| formula | system | theory | remark | ¹⁷O quadrupole coupling constant (C_Q) [MHz] |
|---|---|---|---|---|
| amorphous Ga-Zn oxide (Ga:Zn = 5:1) | O atom (bonded to 2 Ga and 1 Zn; 3.66 Å from the defect) at an O vacancy holding one H (charge -1; as H on metal; the missing O was bonded to 2 Ga and 1 Zn; nearest metals Ga at 1.4 Å, Ga at 1.8 Å, Zn at 2.8 Å, Ga at 3.2 Å and Ga at 3.3 Å) | HSE06 on r2SCAN geometries | such values missed their lab check; a learned potential made the glass; metals trap two of the electrons | 6.32 |
| amorphous oxide of Ga and Zn in the atomic ratio 1:2 | O atom (bonded to 1 Ga and 3 Zn at 1.87 to 2.13 Å) (the higher in coupling of 2 such), quenched sample no. 7, free of defects | LAK on r2SCAN geometries | such values missed their lab check; a learned potential made the glass | 3.50 |